Task: estimate the PBE0-D3(BJ) result for gaseous MoO2Cl2(SMe2).
Answer: μ 5.54 D, HOMO level -8.10 eV, calculated HOMO/LUMO gap, ΔEH-L 4.79 eV, ZPVE 229.2 kJ/mol, S⦵(298 K) 459 J/(mol K) and calculated harmonic wavenumber of the strongest IR absorption band 998 cm⁻¹

Q: What does scalar-relativistic MP2 give for an isolated pair of neutral Ar and Cr atoms (lowest electronic state found, classical scattering by the repulsive part of the potential, by centre-of-mass energy) (remark: not checked against measurements; less sure, as one determinant describes the pair poorly)?
A: The σm at 100 eV is 3.27 Å², the σm at 300 eV is 1.87 Å², the σm at 1000 eV is 0.942 Å² and the σm at 3000 eV is 0.435 Å².

Q: What does HSE06 on r2SCAN geometries give for an In atom (bonded to 6 O at 2.07 to 2.31 Å) in non-crystalline In-Zn oxide of metal composition In:Zn = 5:1 (defect-free, quenched sample 1) (remark: such values missed their lab check, which had only other elements; a learned potential made the glass)?
A: The quadrupole coupling constant C_Q of ¹¹⁵In is 101 MHz.

Q: What does r2SCAN meta-GGA give for an extra Cu atom in amorphous Ge2As3Se5 (charge +2, mean over cells' lowest sites) (remark: this method missed its lab check; a learned potential made the glass; the guest binds to a flaw of the glass in some cells; charge or spin leaves the guest in some cells)?
A: The dNN of Cu is 2.38 Å.

Q: What does PBE0-D3(BJ)//ωB97X-D3(BJ) give for the gas-phase ion-pair formation e⁻ + Zr(vinyl)Cl3 → ZrCl3⁻ + C2H3⁺ + e⁻ (remark: not checked against measurements; a ground state's spin is unsure)?
A: The thermochemical threshold Eth(0 K) is 10.72 eV.

Task: estimate the r2SCAN+rVV10 result for perovskite-phase SrTiO₃ with Ba occupying 3 of the Sr sites in 4 formula units (lowest arrangement found, (111) film at +2% biaxial strain, space group Pm) (remark: not checked against measurements; for one orientation of the dopants).
Answer: effective CN of Sr atoms 11.4, maximum Sr displacement from the ideal position 0.18 Å, average Ti bond length 1.942 Å, shortest Ti bond length 1.854 Å, effective CN of Ti atoms 4.9 and maximum Ti displacement from the ideal position 0.23 Å

Q: What does B2GP-PLYP-D3(BJ)//ωB97X-D3(BJ) give for the gas-phase ion-pair formation e⁻ + Co(MeCp)(CO)2 → Co(MeCp)(CO)⁻ + CO⁺ + e⁻ (remark: not checked against measurements; the double hybrid and the other functionals disagree)?
A: The thermochemical threshold Eth(0 K) is 16.37 eV.

Task: estimate the r2SCAN meta-GGA result for Ti migration by the vacancy mechanism in W2N (I41/amd) (on W's site, paired with a vacancy of W).
Answer: Bader charge of Ti in the lowest-energy configuration 1.64 e, Ti magnetic moment in the lowest-energy configuration 0.0 μ_B, ground-state relaxation volume -0.4 Å³ and closest Ti-N contact in the lowest-energy structure 2.03 Å